Within PET-MAD-S 1.6+D3(BJ) (machine-learned potential), orthorhombic K5H4Cl (space group Immm, orthorhombic) is found to have a formation enthalpy of -0.71 eV atom⁻¹.
Within PET-MAD-S 1.6+D3(BJ) (machine-learned potential), trigonal AlGaInN3 (space group P3m1, trigonal) is found to have a C44 of 70.34 GPa, a polycrystalline Poisson's ratio ν (Hill average) of 0.290, an empirically predicted hardness H_V of 13.25 GPa, an isotropic aggregate V_P of 7.204 km s⁻¹, a polycrystalline shear wave velocity of 3.918 km s⁻¹ and a Θ_D (elastic) of 564.0 K.